Relaxed structures from a DFT study of the etch step (*Ge)2(*GeH)Ge(OCH3) + H2O(g) → (*Ge)2Ge(OCH3)(OH) + *GeH2 (H2O breaking the Ge-Ge dimer bond) on Ge(100)-(2×1), with one H on each dimer atom

They can include metastable forms, forms that only their symmetry keeps from distorting, and reference structures, such as a clean host or a free molecule. Many lattices were held, and may come from another functional. Learned potentials proposed many of the starting structures, and made any amorphous part.

A slab (1 C, 56 Ge, 26 H and 1 O atoms), relaxed in r2SCAN+rVV10 with the first 32 atoms held:
84
Lattice="11.3135 0 0 0 11.3135 0 0 0 25" pbc="T T F"
H 3.677 0.849 6.007
H 9.331 0.846 6
H 4.808 1.98 6.007
H 10.467 1.982 6
H 0.846 3.674 6
H 6.505 3.677 6.007
H 1.982 4.811 6
H 7.637 4.808 6.007
H 3.674 6.503 6
H 9.334 6.505 6.007
H 4.811 7.639 6
H 10.465 7.637 6.007
H 0.849 9.334 6.007
H 6.503 9.331 6
H 1.98 10.465 6.007
H 7.639 10.467 6
Ge 2.828 0 6.937
Ge 8.485 0 6.937
Ge 0 2.828 6.937
Ge 5.657 2.828 6.937
Ge 2.828 5.657 6.937
Ge 8.485 5.657 6.937
Ge 0 8.485 6.937
Ge 5.657 8.485 6.937
Ge 1.414 1.414 8.352
Ge 7.071 1.414 8.352
Ge 4.243 4.243 8.352
Ge 9.899 4.243 8.352
Ge 1.414 7.071 8.352
Ge 7.071 7.071 8.352
Ge 4.243 9.899 8.352
Ge 9.899 9.899 8.352
Ge 11.292 0.021 9.763
Ge 8.509 2.804 9.763
Ge 2.804 2.853 9.764
Ge 0.018 5.638 9.76
Ge 5.636 5.677 9.763
Ge 2.852 8.462 9.762
Ge 8.459 8.51 9.763
Ge 5.675 11.296 9.76
Ge 4.242 1.417 11.097
Ge 7.072 4.24 11.095
Ge 9.896 7.071 11.095
Ge 1.415 9.898 11.094
Ge 9.897 1.41 11.265
Ge 1.408 4.246 11.258
Ge 4.243 7.07 11.262
Ge 7.065 9.904 11.258
Ge 2.827 0.001 12.463
Ge 5.656 2.831 12.469
Ge 8.482 5.656 12.467
Ge 11.311 8.485 12.462
Ge 11.312 2.83 12.723
Ge 2.824 5.657 12.72
Ge 5.656 8.49 12.722
Ge 8.478 11.309 12.728
Ge 1.492 1.338 14.019
Ge 6.987 1.489 14.029
Ge 4.307 4.161 14.024
Ge 9.821 4.321 14.026
Ge 7.152 7.004 14.023
Ge 1.334 7.153 14.024
Ge 9.974 9.815 14.021
Ge 4.159 9.98 14.026
Ge 5.121 0.529 15.294
Ge 3.352 2.297 15.291
Ge 7.984 3.326 15.304
Ge 6.223 5.088 15.255
Ge 10.787 6.185 15.29
Ge 9.019 7.953 15.291
Ge 2.288 9.024 15.286
Ge 0.52 10.79 15.278
H 3.863 6.233 16.596
H 5.138 7.477 16.642
H 5.503 0.146 16.743
H 2.966 2.68 16.738
H 11.173 5.804 16.738
H 8.637 8.338 16.739
H 2.654 8.66 16.745
H 0.142 11.169 16.729
H 8.35 2.965 16.76
O 5.798 5.514 16.953
C 4.809 6.521 17.08
H 4.619 6.676 18.145

A slab (1 C, 56 Ge, 26 H and 1 O atoms), relaxed in r2SCAN+rVV10 with the first 32 atoms held:
84
Lattice="11.3135 0 0 0 11.3135 0 0 0 25" pbc="T T F"
H 3.677 0.849 6.007
H 9.331 0.846 6
H 4.808 1.98 6.007
H 10.467 1.982 6
H 0.846 3.674 6
H 6.505 3.677 6.007
H 1.982 4.811 6
H 7.637 4.808 6.007
H 3.674 6.503 6
H 9.334 6.505 6.007
H 4.811 7.639 6
H 10.465 7.637 6.007
H 0.849 9.334 6.007
H 6.503 9.331 6
H 1.98 10.465 6.007
H 7.639 10.467 6
Ge 2.828 0 6.937
Ge 8.485 0 6.937
Ge 0 2.828 6.937
Ge 5.657 2.828 6.937
Ge 2.828 5.657 6.937
Ge 8.485 5.657 6.937
Ge 0 8.485 6.937
Ge 5.657 8.485 6.937
Ge 1.414 1.414 8.352
Ge 7.071 1.414 8.352
Ge 4.243 4.243 8.352
Ge 9.899 4.243 8.352
Ge 1.414 7.071 8.352
Ge 7.071 7.071 8.352
Ge 4.243 9.899 8.352
Ge 9.899 9.899 8.352
Ge 11.292 0.021 9.762
Ge 8.507 2.805 9.765
Ge 2.805 2.853 9.763
Ge 0.021 5.636 9.76
Ge 5.636 5.676 9.763
Ge 2.854 8.458 9.761
Ge 8.46 8.509 9.76
Ge 5.678 11.297 9.762
Ge 4.245 1.422 11.098
Ge 7.07 4.242 11.098
Ge 9.899 7.074 11.089
Ge 1.416 9.895 11.088
Ge 9.9 1.412 11.263
Ge 1.411 4.244 11.26
Ge 4.242 7.063 11.264
Ge 7.068 9.902 11.257
Ge 5.658 2.834 12.478
Ge 8.492 5.655 12.459
Ge 0.001 8.484 12.459
Ge 2.832 11.308 12.453
Ge 0.002 2.828 12.723
Ge 2.823 5.651 12.73
Ge 5.655 8.487 12.716
Ge 8.484 11.307 12.723
Ge 1.492 1.322 14.007
Ge 6.996 1.486 14.028
Ge 4.303 4.158 14.046
Ge 9.822 4.32 14.025
Ge 7.168 7.015 14.005
Ge 1.33 7.151 14.021
Ge 9.979 9.813 14.02
Ge 4.16 9.974 14.018
Ge 6.213 5.146 15.245
Ge 5.131 0.517 15.285
Ge 3.35 2.27 15.283
Ge 7.967 3.342 15.288
Ge 10.784 6.186 15.29
Ge 9.02 7.957 15.294
Ge 2.298 9.012 15.284
Ge 0.528 10.78 15.278
H 5.504 0.139 16.738
H 2.945 2.627 16.733
H 8.346 2.979 16.744
H 11.168 5.806 16.739
H 8.63 8.342 16.738
H 2.679 8.633 16.734
H 0.15 11.169 16.727
O 5.882 5.742 16.91
H 4.169 4.735 17.547
H 5.699 3.873 17.845
C 5.226 4.865 17.811
H 5.287 5.308 18.808

A slab (1 C, 56 Ge, 26 H and 1 O atoms), relaxed in r2SCAN+rVV10 with the first 32 atoms held:
84
Lattice="11.3135 0 0 0 11.3135 0 0 0 25" pbc="T T F"
H 3.677 0.849 6.007
H 9.331 0.846 6
H 4.808 1.98 6.007
H 10.467 1.982 6
H 0.846 3.674 6
H 6.505 3.677 6.007
H 1.982 4.811 6
H 7.637 4.808 6.007
H 3.674 6.503 6
H 9.334 6.505 6.007
H 4.811 7.639 6
H 10.465 7.637 6.007
H 0.849 9.334 6.007
H 6.503 9.331 6
H 1.98 10.465 6.007
H 7.639 10.467 6
Ge 2.828 0 6.937
Ge 8.485 0 6.937
Ge 0 2.828 6.937
Ge 5.657 2.828 6.937
Ge 2.828 5.657 6.937
Ge 8.485 5.657 6.937
Ge 0 8.485 6.937
Ge 5.657 8.485 6.937
Ge 1.414 1.414 8.352
Ge 7.071 1.414 8.352
Ge 4.243 4.243 8.352
Ge 9.899 4.243 8.352
Ge 1.414 7.071 8.352
Ge 7.071 7.071 8.352
Ge 4.243 9.899 8.352
Ge 9.899 9.899 8.352
Ge 11.293 0.021 9.762
Ge 8.508 2.806 9.765
Ge 2.802 2.855 9.762
Ge 0.016 5.636 9.762
Ge 5.635 5.678 9.763
Ge 2.855 8.46 9.762
Ge 8.461 8.509 9.763
Ge 5.676 11.294 9.76
Ge 4.239 1.415 11.091
Ge 7.069 4.242 11.097
Ge 9.89 7.068 11.099
Ge 1.418 9.898 11.089
Ge 9.901 1.413 11.263
Ge 1.407 4.245 11.258
Ge 4.245 7.07 11.265
Ge 7.067 9.903 11.259
Ge 2.826 0.001 12.461
Ge 5.657 2.822 12.461
Ge 8.474 5.657 12.476
Ge 0.005 8.481 12.454
Ge 0.002 2.829 12.726
Ge 2.82 5.658 12.72
Ge 5.656 8.493 12.727
Ge 8.483 11.312 12.721
Ge 1.495 1.334 14.023
Ge 6.993 1.491 14.025
Ge 4.293 4.142 14.008
Ge 9.821 4.319 14.026
Ge 7.147 7.011 14.042
Ge 1.334 7.154 14.024
Ge 9.987 9.82 14.005
Ge 4.156 9.981 14.023
Ge 6.161 5.102 15.247
Ge 5.128 0.526 15.288
Ge 3.354 2.289 15.296
Ge 7.968 3.346 15.289
Ge 10.787 6.183 15.288
Ge 9.033 7.965 15.28
Ge 2.296 9.017 15.289
Ge 0.525 10.784 15.279
H 5.51 0.141 16.737
H 2.973 2.68 16.741
H 8.336 2.968 16.744
H 11.165 5.807 16.74
H 8.676 8.377 16.727
H 2.675 8.638 16.739
H 0.136 11.162 16.727
O 5.579 5.45 16.913
H 6.506 7.233 17.482
H 7.467 5.761 17.775
C 6.447 6.174 17.769
H 6.046 6.109 18.784

A slab (1 C, 56 Ge, 26 H and 1 O atoms), relaxed in r2SCAN+rVV10 with the first 32 atoms held:
84
Lattice="11.3135 0 0 0 11.3135 0 0 0 27.5" pbc="T T F"
H 3.677 0.849 6.007
H 9.331 0.846 6
H 4.808 1.98 6.007
H 10.467 1.982 6
H 0.846 3.674 6
H 6.505 3.677 6.007
H 1.982 4.811 6
H 7.637 4.808 6.007
H 3.674 6.503 6
H 9.334 6.505 6.007
H 4.811 7.639 6
H 10.465 7.637 6.007
H 0.849 9.334 6.007
H 6.503 9.331 6
H 1.98 10.465 6.007
H 7.639 10.467 6
Ge 2.828 0 6.937
Ge 8.485 0 6.937
Ge 0 2.828 6.937
Ge 5.657 2.828 6.937
Ge 2.828 5.657 6.937
Ge 8.485 5.657 6.937
Ge 0 8.485 6.937
Ge 5.657 8.485 6.937
Ge 1.414 1.414 8.352
Ge 7.071 1.414 8.352
Ge 4.243 4.243 8.352
Ge 9.899 4.243 8.352
Ge 1.414 7.071 8.352
Ge 7.071 7.071 8.352
Ge 4.243 9.899 8.352
Ge 9.899 9.899 8.352
Ge 11.292 0.022 9.763
Ge 8.508 2.805 9.764
Ge 2.807 2.851 9.764
Ge 0.021 5.634 9.759
Ge 5.635 5.679 9.762
Ge 2.85 8.463 9.764
Ge 8.464 8.506 9.764
Ge 5.678 11.294 9.76
Ge 4.245 1.415 11.095
Ge 7.072 4.242 11.093
Ge 9.901 7.067 11.094
Ge 1.414 9.899 11.096
Ge 9.9 1.413 11.264
Ge 1.411 4.244 11.259
Ge 4.243 7.07 11.262
Ge 7.069 9.902 11.258
Ge 2.83 0 12.462
Ge 5.659 2.83 12.464
Ge 8.486 5.653 12.463
Ge 0.001 8.483 12.461
Ge 0.005 2.828 12.726
Ge 2.824 5.658 12.721
Ge 5.656 8.489 12.721
Ge 8.485 11.309 12.724
Ge 1.498 1.333 14.021
Ge 6.993 1.489 14.021
Ge 4.31 4.161 14.02
Ge 9.826 4.321 14.023
Ge 7.153 7.002 14.016
Ge 1.333 7.152 14.026
Ge 9.979 9.816 14.019
Ge 4.162 9.981 14.025
Ge 6.228 5.087 15.248
Ge 5.129 0.53 15.29
Ge 3.358 2.297 15.29
Ge 7.988 3.326 15.294
Ge 10.783 6.187 15.29
Ge 9.015 7.957 15.287
Ge 2.293 9.022 15.287
Ge 0.524 10.788 15.28
H 3.865 6.217 16.605
H 5.133 7.47 16.634
H 5.511 0.146 16.739
H 2.975 2.68 16.738
H 8.347 2.964 16.746
H 11.164 5.804 16.74
H 8.629 8.341 16.733
H 2.659 8.656 16.745
H 0.143 11.168 16.73
O 5.809 5.513 16.948
C 4.815 6.514 17.079
H 4.634 6.672 18.146

A slab (1 C, 56 Ge, 28 H and 2 O atoms), relaxed in r2SCAN+rVV10 with the first 32 atoms held:
87
Lattice="11.3135 0 0 0 11.3135 0 0 0 27.5" pbc="T T F"
H 3.677 0.849 6.007
H 9.331 0.846 6
H 4.808 1.98 6.007
H 10.467 1.982 6
H 0.846 3.674 6
H 6.505 3.677 6.007
H 1.982 4.811 6
H 7.637 4.808 6.007
H 3.674 6.503 6
H 9.334 6.505 6.007
H 4.811 7.639 6
H 10.465 7.637 6.007
H 0.849 9.334 6.007
H 6.503 9.331 6
H 1.98 10.465 6.007
H 7.639 10.467 6
Ge 2.828 0 6.937
Ge 8.485 0 6.937
Ge 0 2.828 6.937
Ge 5.657 2.828 6.937
Ge 2.828 5.657 6.937
Ge 8.485 5.657 6.937
Ge 0 8.485 6.937
Ge 5.657 8.485 6.937
Ge 1.414 1.414 8.352
Ge 7.071 1.414 8.352
Ge 4.243 4.243 8.352
Ge 9.899 4.243 8.352
Ge 1.414 7.071 8.352
Ge 7.071 7.071 8.352
Ge 4.243 9.899 8.352
Ge 9.899 9.899 8.352
Ge 11.289 0.023 9.763
Ge 2.812 2.848 9.764
Ge 8.506 2.808 9.768
Ge 0.019 5.634 9.761
Ge 5.637 5.675 9.763
Ge 2.853 8.461 9.764
Ge 8.463 8.507 9.764
Ge 5.681 11.291 9.762
Ge 4.247 1.411 11.097
Ge 7.066 4.24 11.105
Ge 9.896 7.069 11.096
Ge 1.415 9.899 11.089
Ge 9.897 1.413 11.267
Ge 1.413 4.24 11.255
Ge 4.248 7.066 11.265
Ge 7.072 9.901 11.263
Ge 5.662 2.814 12.478
Ge 8.483 5.656 12.473
Ge 0.006 8.481 12.455
Ge 2.83 11.31 12.457
Ge 8.481 0 12.734
Ge 0.004 2.828 12.722
Ge 2.824 5.651 12.72
Ge 5.655 8.493 12.727
Ge 1.497 1.33 14.013
Ge 4.296 4.141 14.023
Ge 9.823 4.316 14.021
Ge 7.163 7.021 14.037
Ge 1.337 7.149 14.019
Ge 9.992 9.821 14.01
Ge 4.166 9.989 14.022
Ge 6.994 1.487 14.056
Ge 6.193 5.103 15.224
Ge 5.126 0.523 15.315
Ge 3.349 2.277 15.3
Ge 7.983 3.344 15.3
Ge 10.792 6.179 15.283
Ge 9.045 7.964 15.288
Ge 2.305 9.013 15.279
Ge 0.536 10.782 15.28
H 2.91 2.662 16.732
H 8.373 3.016 16.748
H 11.17 5.803 16.736
H 8.684 8.367 16.736
H 2.686 8.628 16.728
H 0.152 11.161 16.73
H 5.478 0.092 16.755
O 5.639 5.458 16.928
H 6.407 7.349 17.353
H 5.568 3.773 17.588
O 5.72 2.811 17.685
H 7.509 5.996 17.72
C 6.457 6.316 17.716
H 4.95 2.474 18.153
H 6.082 6.283 18.742

A slab (1 C, 56 Ge, 28 H and 2 O atoms), relaxed in r2SCAN+rVV10 with the first 32 atoms held:
87
Lattice="11.3135 0 0 0 11.3135 0 0 0 27.5" pbc="T T F"
H 3.677 0.849 6.007
H 9.331 0.846 6
H 4.808 1.98 6.007
H 10.467 1.982 6
H 0.846 3.674 6
H 6.505 3.677 6.007
H 1.982 4.811 6
H 7.637 4.808 6.007
H 3.674 6.503 6
H 9.334 6.505 6.007
H 4.811 7.639 6
H 10.465 7.637 6.007
H 0.849 9.334 6.007
H 6.503 9.331 6
H 1.98 10.465 6.007
H 7.639 10.467 6
Ge 2.828 0 6.937
Ge 8.485 0 6.937
Ge 0 2.828 6.937
Ge 5.657 2.828 6.937
Ge 2.828 5.657 6.937
Ge 8.485 5.657 6.937
Ge 0 8.485 6.937
Ge 5.657 8.485 6.937
Ge 1.414 1.414 8.352
Ge 7.071 1.414 8.352
Ge 4.243 4.243 8.352
Ge 9.899 4.243 8.352
Ge 1.414 7.071 8.352
Ge 7.071 7.071 8.352
Ge 4.243 9.899 8.352
Ge 9.899 9.899 8.352
Ge 11.289 0.025 9.764
Ge 2.83 2.843 9.767
Ge 8.512 2.801 9.766
Ge 0.006 5.642 9.755
Ge 5.63 5.684 9.764
Ge 2.848 8.467 9.764
Ge 8.469 8.484 9.764
Ge 5.671 11.31 9.76
Ge 4.277 1.44 11.146
Ge 7.07 4.244 11.089
Ge 9.88 7.039 11.133
Ge 1.413 9.902 11.095
Ge 1.412 4.245 11.207
Ge 7.064 9.897 11.21
Ge 9.9 1.414 11.272
Ge 4.238 7.074 11.267
Ge 2.836 0.003 12.466
Ge 5.702 2.88 12.538
Ge 8.453 5.607 12.521
Ge 11.304 8.483 12.459
Ge 0.03 2.86 12.691
Ge 2.777 5.658 12.683
Ge 5.66 8.522 12.693
Ge 8.453 11.284 12.688
Ge 1.487 1.341 14.003
Ge 7.017 1.46 14.044
Ge 4.229 4.176 14.01
Ge 9.856 4.295 14.047
Ge 7.167 7.066 13.996
Ge 1.321 7.15 14.015
Ge 9.971 9.829 14.003
Ge 4.157 9.976 14.033
Ge 5.126 0.528 15.298
Ge 3.342 2.286 15.293
Ge 5.629 5.703 15.289
Ge 10.786 6.188 15.3
Ge 9.034 7.971 15.292
Ge 2.284 9.006 15.278
Ge 0.53 10.782 15.254
Ge 8.718 2.594 15.375
H 9.801 1.505 15.52
O 4.54 6.793 16.226
O 6.637 4.883 16.536
H 5.693 8.516 16.523
H 2.962 2.676 16.741
H 8.631 8.357 16.733
H 0.153 11.159 16.708
H 5.493 0.159 16.757
H 8.319 2.985 16.793
H 11.17 5.821 16.752
H 2.572 8.676 16.755
H 6.09 4.375 17.148
C 5.216 7.703 17.09
H 5.985 7.2 17.688
H 4.477 8.143 17.764

A slab (1 C, 56 Ge, 28 H and 2 O atoms), relaxed in r2SCAN+rVV10 with the first 32 atoms held:
87
Lattice="11.3135 0 0 0 11.3135 0 0 0 27.5" pbc="T T F"
H 3.677 0.849 6.007
H 9.331 0.846 6
H 4.808 1.98 6.007
H 10.467 1.982 6
H 0.846 3.674 6
H 6.505 3.677 6.007
H 1.982 4.811 6
H 7.637 4.808 6.007
H 3.674 6.503 6
H 9.334 6.505 6.007
H 4.811 7.639 6
H 10.465 7.637 6.007
H 0.849 9.334 6.007
H 6.503 9.331 6
H 1.98 10.465 6.007
H 7.639 10.467 6
Ge 2.828 0 6.937
Ge 8.485 0 6.937
Ge 0 2.828 6.937
Ge 5.657 2.828 6.937
Ge 2.828 5.657 6.937
Ge 8.485 5.657 6.937
Ge 0 8.485 6.937
Ge 5.657 8.485 6.937
Ge 1.414 1.414 8.352
Ge 7.071 1.414 8.352
Ge 4.243 4.243 8.352
Ge 9.899 4.243 8.352
Ge 1.414 7.071 8.352
Ge 7.071 7.071 8.352
Ge 4.243 9.899 8.352
Ge 9.899 9.899 8.352
Ge 11.289 0.022 9.763
Ge 2.81 2.85 9.765
Ge 8.506 2.806 9.766
Ge 0.023 5.634 9.759
Ge 5.634 5.678 9.764
Ge 2.85 8.462 9.763
Ge 8.462 8.509 9.763
Ge 5.679 11.294 9.76
Ge 4.247 1.413 11.098
Ge 7.067 4.24 11.1
Ge 9.901 7.071 11.089
Ge 1.416 9.9 11.092
Ge 9.897 1.414 11.266
Ge 1.413 4.243 11.258
Ge 4.243 7.069 11.264
Ge 7.069 9.904 11.26
Ge 5.659 2.823 12.478
Ge 8.489 5.656 12.458
Ge 0.002 8.484 12.459
Ge 2.83 11.312 12.46
Ge 0.007 2.826 12.72
Ge 2.826 5.654 12.725
Ge 5.652 8.494 12.72
Ge 8.481 11.312 12.732
Ge 1.503 1.338 14.015
Ge 6.986 1.481 14.048
Ge 4.299 4.147 14.033
Ge 9.83 4.32 14.013
Ge 7.162 7.015 14.011
Ge 1.336 7.153 14.024
Ge 9.983 9.819 14.017
Ge 4.168 9.99 14.026
Ge 6.236 5.091 15.22
Ge 5.119 0.53 15.321
Ge 3.347 2.286 15.316
Ge 7.996 3.331 15.29
Ge 10.788 6.182 15.285
Ge 9.027 7.957 15.287
Ge 2.295 9.026 15.281
Ge 0.529 10.791 15.273
H 3.872 6.214 16.584
H 2.911 2.674 16.742
H 8.392 3.005 16.741
H 11.164 5.801 16.736
H 5.136 7.467 16.678
H 8.637 8.338 16.735
H 2.657 8.659 16.741
H 0.147 11.168 16.725
H 5.491 0.099 16.755
O 5.812 5.509 16.946
C 4.805 6.503 17.089
H 5.614 3.846 17.634
O 5.543 2.872 17.7
H 4.601 6.629 18.156
H 6.282 2.606 18.255

A slab (1 C, 56 Ge, 28 H and 2 O atoms), relaxed in r2SCAN+rVV10 with the first 32 atoms held:
87
Lattice="11.3135 0 0 0 11.3135 0 0 0 27.5" pbc="T T F"
H 3.677 0.849 6.007
H 9.331 0.846 6
H 4.808 1.98 6.007
H 10.467 1.982 6
H 0.846 3.674 6
H 6.505 3.677 6.007
H 1.982 4.811 6
H 7.637 4.808 6.007
H 3.674 6.503 6
H 9.334 6.505 6.007
H 4.811 7.639 6
H 10.465 7.637 6.007
H 0.849 9.334 6.007
H 6.503 9.331 6
H 1.98 10.465 6.007
H 7.639 10.467 6
Ge 2.828 0 6.937
Ge 8.485 0 6.937
Ge 0 2.828 6.937
Ge 5.657 2.828 6.937
Ge 2.828 5.657 6.937
Ge 8.485 5.657 6.937
Ge 0 8.485 6.937
Ge 5.657 8.485 6.937
Ge 1.414 1.414 8.352
Ge 7.071 1.414 8.352
Ge 4.243 4.243 8.352
Ge 9.899 4.243 8.352
Ge 1.414 7.071 8.352
Ge 7.071 7.071 8.352
Ge 4.243 9.899 8.352
Ge 9.899 9.899 8.352
Ge 11.289 0.023 9.763
Ge 8.504 2.81 9.766
Ge 2.809 2.851 9.764
Ge 0.02 5.635 9.761
Ge 5.635 5.678 9.764
Ge 2.852 8.461 9.762
Ge 8.462 8.509 9.763
Ge 5.679 11.293 9.76
Ge 4.247 1.414 11.094
Ge 7.067 4.244 11.104
Ge 9.896 7.07 11.093
Ge 1.416 9.899 11.086
Ge 9.896 1.415 11.264
Ge 1.412 4.242 11.257
Ge 4.247 7.071 11.265
Ge 7.071 9.905 11.26
Ge 5.662 2.818 12.475
Ge 8.483 5.661 12.472
Ge 0.006 8.482 12.452
Ge 2.83 11.311 12.453
Ge 8.48 0.003 12.732
Ge 0.002 2.83 12.72
Ge 2.826 5.655 12.72
Ge 5.655 8.498 12.724
Ge 1.498 1.335 14.007
Ge 4.298 4.145 14.019
Ge 9.823 4.318 14.019
Ge 7.162 7.028 14.034
Ge 1.339 7.153 14.018
Ge 9.995 9.824 14.006
Ge 4.168 9.993 14.019
Ge 6.992 1.491 14.054
Ge 6.193 5.109 15.221
Ge 5.122 0.528 15.315
Ge 3.347 2.283 15.296
Ge 7.985 3.347 15.299
Ge 10.794 6.18 15.28
Ge 9.049 7.969 15.283
Ge 2.307 9.016 15.276
Ge 0.539 10.786 15.273
H 2.902 2.669 16.725
H 8.375 3.015 16.746
H 11.167 5.806 16.735
H 8.69 8.374 16.732
H 2.683 8.636 16.728
H 0.154 11.163 16.723
H 5.477 0.095 16.753
O 5.622 5.461 16.921
H 6.434 7.329 17.364
H 5.556 3.791 17.576
O 5.702 2.83 17.696
C 6.445 6.295 17.728
H 7.486 5.944 17.756
H 4.947 2.522 18.206
H 6.045 6.275 18.745

A slab (1 C, 56 Ge, 28 H and 2 O atoms), relaxed in r2SCAN+rVV10 with the first 32 atoms held:
87
Lattice="11.3135 0 0 0 11.3135 0 0 0 27.5" pbc="T T F"
H 3.677 0.849 6.007
H 9.331 0.846 6
H 4.808 1.98 6.007
H 10.467 1.982 6
H 0.846 3.674 6
H 6.505 3.677 6.007
H 1.982 4.811 6
H 7.637 4.808 6.007
H 3.674 6.503 6
H 9.334 6.505 6.007
H 4.811 7.639 6
H 10.465 7.637 6.007
H 0.849 9.334 6.007
H 6.503 9.331 6
H 1.98 10.465 6.007
H 7.639 10.467 6
Ge 2.828 0 6.937
Ge 8.485 0 6.937
Ge 0 2.828 6.937
Ge 5.657 2.828 6.937
Ge 2.828 5.657 6.937
Ge 8.485 5.657 6.937
Ge 0 8.485 6.937
Ge 5.657 8.485 6.937
Ge 1.414 1.414 8.352
Ge 7.071 1.414 8.352
Ge 4.243 4.243 8.352
Ge 9.899 4.243 8.352
Ge 1.414 7.071 8.352
Ge 7.071 7.071 8.352
Ge 4.243 9.899 8.352
Ge 9.899 9.899 8.352
Ge 11.29 0.024 9.764
Ge 2.83 2.844 9.766
Ge 8.513 2.802 9.766
Ge 0.003 5.643 9.759
Ge 5.63 5.684 9.765
Ge 2.85 8.464 9.763
Ge 8.47 8.484 9.768
Ge 5.672 11.308 9.756
Ge 4.278 1.436 11.136
Ge 7.073 4.246 11.089
Ge 9.875 7.036 11.145
Ge 1.415 9.901 11.091
Ge 1.413 4.248 11.21
Ge 7.069 9.902 11.209
Ge 9.901 1.413 11.271
Ge 4.242 7.076 11.268
Ge 2.834 0.007 12.457
Ge 5.712 2.864 12.525
Ge 8.441 5.609 12.539
Ge -0.001 8.481 12.459
Ge 0.03 2.857 12.688
Ge 2.79 5.654 12.689
Ge 5.659 8.534 12.69
Ge 8.456 11.288 12.691
Ge 1.491 1.343 14
Ge 4.246 4.154 13.994
Ge 9.856 4.289 14.048
Ge 7.147 7.082 14.013
Ge 1.339 7.159 14.023
Ge 9.978 9.829 13.999
Ge 4.165 9.993 14.019
Ge 7.026 1.462 14.052
Ge 5.129 0.533 15.296
Ge 3.347 2.285 15.289
Ge 5.641 5.662 15.292
Ge 10.791 6.188 15.289
Ge 9.036 7.974 15.292
Ge 2.305 9.029 15.277
Ge 0.533 10.787 15.254
Ge 8.743 2.575 15.38
H 9.838 1.49 15.482
O 4.617 6.768 16.281
O 6.468 4.588 16.479
H 2.802 5.773 16.587
H 2.964 2.678 16.735
H 11.165 5.829 16.748
H 8.652 8.347 16.743
H 2.636 8.717 16.749
H 0.157 11.16 16.707
H 5.486 0.151 16.751
H 8.382 2.946 16.816
H 7.055 5.086 17.061
C 3.687 6.118 17.143
H 4.135 5.258 17.654
H 3.359 6.841 17.894

A slab (1 C, 56 Ge, 28 H and 2 O atoms), relaxed in r2SCAN+rVV10 with the first 32 atoms held:
87
Lattice="11.3135 0 0 0 11.3135 0 0 0 27.5" pbc="T T F"
H 3.677 0.849 6.007
H 9.331 0.846 6
H 4.808 1.98 6.007
H 10.467 1.982 6
H 0.846 3.674 6
H 6.505 3.677 6.007
H 1.982 4.811 6
H 7.637 4.808 6.007
H 3.674 6.503 6
H 9.334 6.505 6.007
H 4.811 7.639 6
H 10.465 7.637 6.007
H 0.849 9.334 6.007
H 6.503 9.331 6
H 1.98 10.465 6.007
H 7.639 10.467 6
Ge 2.828 0 6.937
Ge 8.485 0 6.937
Ge 0 2.828 6.937
Ge 5.657 2.828 6.937
Ge 2.828 5.657 6.937
Ge 8.485 5.657 6.937
Ge 0 8.485 6.937
Ge 5.657 8.485 6.937
Ge 1.414 1.414 8.352
Ge 7.071 1.414 8.352
Ge 4.243 4.243 8.352
Ge 9.899 4.243 8.352
Ge 1.414 7.071 8.352
Ge 7.071 7.071 8.352
Ge 4.243 9.899 8.352
Ge 9.899 9.899 8.352
Ge 11.291 0.023 9.761
Ge 2.829 2.843 9.766
Ge 8.51 2.801 9.765
Ge 0.005 5.642 9.756
Ge 5.63 5.685 9.764
Ge 2.851 8.463 9.765
Ge 8.466 8.486 9.764
Ge 5.67 11.312 9.763
Ge 4.273 1.444 11.148
Ge 7.069 4.245 11.088
Ge 9.876 7.042 11.129
Ge 1.415 9.902 11.092
Ge 1.418 4.248 11.207
Ge 7.058 9.89 11.215
Ge 9.901 1.411 11.266
Ge 4.244 7.076 11.271
Ge 2.837 0 12.467
Ge 5.693 2.892 12.54
Ge 8.451 5.611 12.517
Ge 11.303 8.484 12.451
Ge 0.04 2.846 12.679
Ge 2.788 5.658 12.689
Ge 5.664 8.512 12.714
Ge 8.459 11.276 12.68
Ge 1.493 1.339 14.004
Ge 7.003 1.443 14.02
Ge 4.235 4.186 14.039
Ge 9.88 4.302 14.015
Ge 7.162 7.037 14.025
Ge 1.325 7.156 14.006
Ge 9.969 9.823 14
Ge 4.154 9.975 14.039
Ge 0.52 10.788 15.248
Ge 5.118 0.531 15.3
Ge 3.337 2.291 15.303
Ge 8.682 2.634 15.326
Ge 10.798 6.186 15.289
Ge 9.04 7.961 15.289
Ge 2.272 9.011 15.278
Ge 5.596 5.718 15.377
H 9.733 1.578 15.713
O 4.52 6.938 16.14
H 5.903 8.47 16.5
H 8.176 3.151 16.688
H 6.982 4.336 16.679
H 11.183 5.805 16.736
H 8.662 8.343 16.738
H 0.135 11.169 16.697
H 5.503 0.161 16.751
H 2.953 2.664 16.752
H 2.526 8.679 16.758
O 6.296 4.994 16.855
C 5.204 7.812 17.039
H 4.457 8.439 17.532
H 5.76 7.255 17.799
